Calculated properties

Compound	Case	Theory	Remark	¹¹⁵In quadrupolar coupling constant C_Q [MHz]	η_Q
amorphous InGaZnO4 of low density (4.75 g/cm³)	In atom (bonded to 4 O at 2.02 to 2.12 Å), defect-free, quenched sample 3	r2SCAN	such values missed their lab check, which had only other elements; a learned potential made the glass; the sign means little, as η is near 1	266	0.93